* amorphous SiO2 with 4.1 Si-CH3 per nm², surface C atom (bonded to 3 H, and to C of the adsorbate; 2.2 Å above the adsorbate-free surface's top heavy atom) beside reacted hexafluorobutadiene (split into C5H3F5 (with CH3 from the slab, with no bond to the surface) and F (on Si)), coverage 0.69 per nm²: HSE06 ΔSCF on r²SCAN+rVV10 geometries (remark: its lab check passed, but had no case like this; one small patch, and a learned potential made the glass; other products may be lower) C 1s binding energy (referenced to the vacuum level of the adsorbate-free surface, calibrated to one measured line) 290.87 eV
* InGaZnO4 (amorphous), In atom (with a share of the trapped electrons; neighbours O at 2.06, 2.33, 2.33 and 2.45 Å; nearest metal Zn at 2.68 Å; 4.58 Å from the defect) at interstitial H (charge -1; as a hydroxyl; nearest metals Zn at 2.1 Å, Ga at 2.4 Å, In at 2.5 Å, Zn at 2.6 Å and Zn at 2.7 Å): HSE06 on r²SCAN geometries (remark: such values missed their lab check, which had only other elements; a learned potential made the glass; metals trap two of the electrons, and in HSE06 such forms are almost never as stable as charge +1; includes a lasting rearrangement of the glass) QCC C_Q for In-115 -384 MHz, ηQ 0.41
* Ta-for-Rh substitution at the Σ5 (310)[001] symmetric tilt grain boundary in RhAl of CsCl type, one solute atom per 0.84 nm²: PBEsol (remark: not checked against measurements) Rice-Wang embrittlement energy per solute atom, signed negative for embrittlers and positive for cohesion enhancers, solute at its lowest-energy site on either fracture surface 0.50 eV
* Si(100) 2×1 with both atoms of every dimer bearing one H, etch step (*Ge)2(*SiH)SiF + HF(g) + H2O(g) → (*Ge)2SiF2 + *SiH2 + H2O(g) (HF breaking the Si-Si dimer bond, with H2O as the proton's relay; Ge in place of two of the site's Si neighbours), 1.18 nm² cell: r²SCAN+rVV10 lower-bound estimate of the imaginary harmonic frequency at the transition state 371 cm^-1
* fluorine adatom on the (111) surface of copper: r²SCAN+rVV10//rev-vdW-DF2 (remark: the same calculation in rev-vdW-DF2 missed its lab check) surface binding energy of the adsorbate, Eb (negative if bound) -4.13 eV, reaction energy of formation from gaseous HF and gaseous H2 -0.46 eV
* zincblende SiGe (space group F-43m, No. 216), oxygen at an interstitial site adjacent to hydrogen at an interstitial site, an ordered alloy, charge -1, Cs symmetry, local vibrational mode: the 3rd highest of 8, shared by the defect's O and H: r²SCAN kinetic energy distribution (KED) fraction for the O atom in the defect 0.43, kinetic energy distribution (KED) fraction for the H atom in the defect 0.32, fraction of the mode's kinetic energy on a Si atom 1.60 Å from the defect's H atom 0.24, angle between ⟨111⟩ and the displacement of the defect O atom 16 °
* atomic H coadsorbed with 11.9 preadsorbed O atoms per nm² on Rh(111), 1.01 nm² cell: RPBE//rev-vdW-DF2 (remark: the same calculation in rev-vdW-DF2 missed its lab check on clean surfaces) formation energy with H2(g) as the reference state -0.04 eV, shift in adsorption energy vs. the clean surface (positive if weaker) 0.33 eV
* pair of neutral Ti and Sb atoms in vacuum, lowest electronic state found, spin-unrestricted: scalar-relativistic r²SCAN number of unpaired electrons (nα − nβ) at r = 1.3 Å 3, number of unpaired electrons (nα − nβ) at r = 1.4 Å 3, number of unpaired electrons (nα − nβ) at r = 1.5 Å 3, number of unpaired electrons (nα − nβ) at r = 1.6 Å 3, number of unpaired electrons (nα − nβ) at r = 1.8 Å 3, number of unpaired electrons (nα − nβ) at r = 2 Å 1